First-principles data

crystal, functional, remark, thermodynamic threshold (T = 0 K) [eV]
the gas-phase dissociative electron attachment e⁻ + OsOF2 → OsF2⁻ + O, PBE0-D3(BJ)//ωB97X-D3(BJ), not checked against measurements, 3.12
the gas-phase dissociative ionization e⁻ + SiH2(PMe3) → SiH2 + PMe3⁺ + 2 e⁻, PBE0-D3(BJ)//ωB97X-D3(BJ), not checked against measurements, 9.48
the gas-phase dissociative electron attachment e⁻ + AgS → Ag⁻ + S, B2GP-PLYP-D3(BJ)//ωB97X-D3(BJ), not checked against measurements, 1.07
formation of the Nb(SH)2⁺/SH⁻ ion pair in electron collisions with free Nb(SH)3 molecules, B2GP-PLYP-D3(BJ)//ωB97X-D3(BJ), not checked against measurements; the neutral has a lower form, 8.63